formula & space group & theory & nearest neighbours (Cr–S) [Å] & nearest neighbours (Hf–S) [Å] & nearest neighbours (Li–S) [Å] \\
\hline
Li$_{2}$CrHfS$_{4}$ & P2/m & DFT (r2SCAN) & 2.47 & 2.54 & 2.56 \\